First-principles data

[HSE06-D3(BJ)//r2SCAN+rVV10] Si(111) with every top Si atom bearing a single H, etch step H(g) → H (on the site's own Si), with the surface's Si-Si (the named bond) parted, which frees SiH2(OH)2 (the first reaction of H• near the Si-Si back bond of (*Si)SiH(OH)2), 1.15 nm² cell (remark: this method missed its lab check on barriers; another bond may react more easily; semilocal DFT tends to lower or remove radicals' barriers): intrinsic barrier from the adsorbed state = 0.13 eV, apparent activation barrier relative to the separated reactants = 0.17 eV, largest cumulative energy rise between any state and a later one on the reaction pathway = 0.17 eV